the reaction CH3N(CH2)CH2* + O* → CH3N(CH)CH2* + OH* on Mo(110) | harmonic transition-state theory on optB88-vdW//rev-vdW-DF2 (remark: the same calculation in rev-vdW-DF2 missed its lab check on barriers) | lg(kf/s⁻¹) at 200 °C, site-normalised, unit coverages -1.0 | lg(kf/s⁻¹) at 300 °C, site-normalised, unit coverages 1.4 | lg(kf/s⁻¹) at 400 °C, site-normalised, unit coverages 3.1 | lg(k_rev/s⁻¹) at 300 °C, site-normalised, unit coverages 7.8
W(CH₃)₂* + O* -> W(CH₂)(CH₃)* + OH* on W (110) | harmonic transition-state theory on RPBE//rev-vdW-DF2 | lg(kf/s⁻¹) at 200 °C, site-normalised, unit coverages -1.1 | lg(kf/s⁻¹) at 300 °C, site-normalised, unit coverages 1.3 | lg(kf/s⁻¹) at 400 °C, site-normalised, unit coverages 3.1 | lg(k_rev/s⁻¹) at 300 °C, site-normalised, unit coverages 12.1
CHCHCHC(ads) → CCHCHC(ads) + H(ads) on the Ru(101̄1) surface | harmonic transition-state theory on optB88-vdW//rev-vdW-DF2 (remark: the same calculation in rev-vdW-DF2 missed its lab check on barriers) | log10(k1/s⁻¹), forward step, T = 200 °C 9.4 | log10(k1/s⁻¹), forward step, T = 300 °C 10.1 | log10(k1/s⁻¹), forward step, T = 400 °C 10.6 | lg(k_rev/s⁻¹) at 300 °C, site-normalised, unit coverages 6.1
elementary step MoO₂I₂* + * → MoO₂I* + I* on tetragonal MoSi₂(112) with Si termination | harmonic transition-state theory on RPBE//rev-vdW-DF2 (remark: the surface itself rearranges; the barrier may be too low, as DFT didn't follow the whole path) | log10(k1/s⁻¹), forward step, T = 200 °C 12.7 | log10(k1/s⁻¹), forward step, T = 300 °C 12.7 | log10(k1/s⁻¹), forward step, T = 400 °C 12.7 | lg(k_rev/s⁻¹) at 300 °C, site-normalised, unit coverages -0.4
IrO₃(ads) → IrO₂(ads) + O(ads) on the Ir(111) surface | harmonic transition-state theory on rev-vdW-DF2 (remark: this method missed its lab check on barriers) | log10(k1/s⁻¹), forward step, T = 200 °C 9.6 | log10(k1/s⁻¹), forward step, T = 300 °C 10.1 | log10(k1/s⁻¹), forward step, T = 400 °C 10.5 | lg(k_rev/s⁻¹) at 300 °C, site-normalised, unit coverages 2.6
decomposition SiI₃* → SiI₂* + I* over Ni-terminated δ-Ni₂Si(100), indexed with b < a < c | harmonic transition-state theory on rev-vdW-DF2 (remark: this method missed its lab check on barriers; no saddle was found on the path) | log10(k1/s⁻¹), forward step, T = 200 °C 13.0 | log10(k1/s⁻¹), forward step, T = 300 °C 13.1 | log10(k1/s⁻¹), forward step, T = 400 °C 13.1
bond cleavage in (CH₃)₂NNH₂* yielding CH₃N(CH₃)NH* + H* on ε-TaN(101̄1) terminated by N atoms | harmonic transition-state theory on r²SCAN+rVV10//rev-vdW-DF2 (remark: the same calculation in rev-vdW-DF2 missed its lab check on barriers) | log10(k1/s⁻¹), forward step, T = 200 °C 9.8 | log10(k1/s⁻¹), forward step, T = 300 °C 10.4 | log10(k1/s⁻¹), forward step, T = 400 °C 10.7 | lg(k_rev/s⁻¹) at 300 °C, site-normalised, unit coverages -3.7 | reactive sticking coefficient at 300 °C (log10) 0.0
bond cleavage in MoO₂(NH₂)Br₂* yielding MoO₂(NH)Br₂* and H* on the Mo/N-terminated (001) facet of β-phase Mo₂N | harmonic transition-state theory on RPBE//rev-vdW-DF2 | log10(k1/s⁻¹), forward step, T = 200 °C -2.5 | log10(k1/s⁻¹), forward step, T = 300 °C 0.3 | log10(k1/s⁻¹), forward step, T = 400 °C 2.2 | lg(k_rev/s⁻¹) at 300 °C, site-normalised, unit coverages 2.7
reaction Rh(CH2CHCHCH2)(Cp)* + H* → Rh(CH2CHCHCH2)* + CpH* on Rh(211) | harmonic transition-state theory on optB88-vdW//rev-vdW-DF2 (remark: the same calculation in rev-vdW-DF2 missed its lab check on barriers; the path may rise further; only an estimate, as no saddle converged) | lg(kf/s⁻¹) at 200 °C, site-normalised, unit coverages -8.0 | lg(kf/s⁻¹) at 300 °C, site-normalised, unit coverages -4.3 | lg(kf/s⁻¹) at 400 °C, site-normalised, unit coverages -1.7 | lg(k_rev/s⁻¹) at 300 °C, site-normalised, unit coverages -11.1
reaction dmap* → CH3N(CH3)CH2C(CH3)O* + H* on Ni(111), dmap: 1-dimethylamino-2-propoxide | harmonic transition-state theory on r²SCAN+rVV10//rev-vdW-DF2 (remark: the same calculation in rev-vdW-DF2 missed its lab check on barriers) | log10(k1/s⁻¹), forward step, T = 200 °C 4.2 | log10(k1/s⁻¹), forward step, T = 300 °C 5.8 | log10(k1/s⁻¹), forward step, T = 400 °C 7.0 | lg(k_rev/s⁻¹) at 300 °C, site-normalised, unit coverages 7.1
reaction Ti(N(CH3)2)2Cl2* → Ti(N(CH3)2)Cl2* + N(CH3)2* on Al-terminated γ-TiAl(110) | harmonic transition-state theory on RPBE//rev-vdW-DF2 | log10(k1/s⁻¹), forward step, T = 200 °C 8.0 | log10(k1/s⁻¹), forward step, T = 300 °C 9.1 | log10(k1/s⁻¹), forward step, T = 400 °C 9.8 | lg(k_rev/s⁻¹) at 300 °C, site-normalised, unit coverages 5.4 | reactive sticking coefficient at 300 °C (log10) -9.7
CH₃CH* → CH₂CH* + H* on the Si-terminated CoSi₂(111) surface | harmonic transition-state theory on RPBE//rev-vdW-DF2 | log10(k1/s⁻¹), forward step, T = 200 °C 1.1 | log10(k1/s⁻¹), forward step, T = 300 °C 3.1 | log10(k1/s⁻¹), forward step, T = 400 °C 4.5 | lg(k_rev/s⁻¹) at 300 °C, site-normalised, unit coverages 3.9
CH₂CHCHC* → CHCHCHC* + H* on the Al-terminated RuAl(100) surface | harmonic transition-state theory on RPBE//rev-vdW-DF2 | log10(k1/s⁻¹), forward step, T = 200 °C 1.0 | log10(k1/s⁻¹), forward step, T = 300 °C 3.2 | log10(k1/s⁻¹), forward step, T = 400 °C 4.7 | lg(k_rev/s⁻¹) at 300 °C, site-normalised, unit coverages 5.8
Ti(HBr)(NH)Br(a) → Ti(NH)Br(a) + HBr(a), TiN(100), N/Ti termination | harmonic transition-state theory on RPBE//rev-vdW-DF2 (remark: freeing the products takes more than this barrier; a reactant or product has no intact minimum) | log10(k1/s⁻¹), forward step, T = 200 °C 11.0 | log10(k1/s⁻¹), forward step, T = 300 °C 11.3 | log10(k1/s⁻¹), forward step, T = 400 °C 11.5
CH₃NH(a) → CH₃(a) + NH(a), IrAl(110), Al/Ir termination | harmonic transition-state theory on rev-vdW-DF2 (remark: this method missed its lab check on barriers; a lower path, on which other bonds change too, may exist) | log10(k1/s⁻¹), forward step, T = 200 °C -6.2 | log10(k1/s⁻¹), forward step, T = 300 °C -2.7 | log10(k1/s⁻¹), forward step, T = 400 °C -0.1 | lg(k_rev/s⁻¹) at 300 °C, site-normalised, unit coverages -5.4
step in which adsorbed Rh(C₂H₅)(PF₃)₂ and adsorbed H react to give adsorbed Rh(PF₃)₂ and adsorbed C₂H₆ on Al/Rh-terminated RhAl(110) | harmonic transition-state theory on r²SCAN+rVV10//rev-vdW-DF2 (remark: the same calculation in rev-vdW-DF2 missed its lab check on barriers) | lg(kf/s⁻¹) at 200 °C, site-normalised, unit coverages 8.0 | lg(kf/s⁻¹) at 300 °C, site-normalised, unit coverages 8.9 | lg(kf/s⁻¹) at 400 °C, site-normalised, unit coverages 9.5 | lg(k_rev/s⁻¹) at 300 °C, site-normalised, unit coverages 2.5